Computed values

- MgSc2CSb (P4/mmm): PBEsol minimum optical phonon frequency ω_min at the Γ point (imaginary modes negative) 132.1 cm^-1, basal-plane resistivity due to electron-phonon scattering at 300 K 34.47 μΩ-cm, 300 K lattice-scattering resistivity along c 31.34 μΩ-cm, λe-ph 0.319, average distance an electron travels between collisions at 300 K 6.253 nm
- K2Li2TiTe4 (C222): PBEsol hole effective mass (harmonic mean over directions) 0.546 m₀, Voigt–Reuss–Hill shear modulus 7.02 GPa, E_VRH 18.20 GPa, Poisson's ratio from the Hill-averaged bulk and shear moduli 0.296, polycrystalline longitudinal sound velocity 2.529 km s⁻¹